{"formula": "clean Ge(111) 2×2 surface with Ge adatoms", "case": "reaction AlCl3(g) → AlCl2* + Cl* (dissociative adsorption; AlCl2 goes to the Ge rest atom and Cl to the Ge adatom) at an adatom and the nearest rest atom (bare Ge and bare Ge), 1.66 nm² surface cell", "xc": "r2SCAN+rVV10", "remark": "the saddle may be that of another motion", "R(Al-Ge) in the transition-state geometry, new bond [Å]": 2.44, "R(Cl-Ge) in the transition-state geometry, new bond [Å]": 2.21, "TS bond length of the Al–Cl bond that is cleaved [Å]": 3.87, "lower bound on ν_imag at the transition state [cm^-1]": 25}
{"formula": "boron nitride", "sg": "F4̄3m", "case": "Zr at the B position (Zr(B)), charge-neutral, 1 unpaired spin", "xc": "GGA-PBEsol", "remark": "from a small supercell, whose images affect the defect strongly; the force constants are rough; sensitive to a small gap between the defect's levels", "smallest eigenvalue of the on-site force-constant matrix of Zr [eV/Å²]": 28.7, "on-site IFC of Zr (intermediate axis) [eV/Å²]": 37.8, "maximum principal value of the onsite force-constant tensor Φ_ii of the zirconium atom [eV/Å²]": 46.9}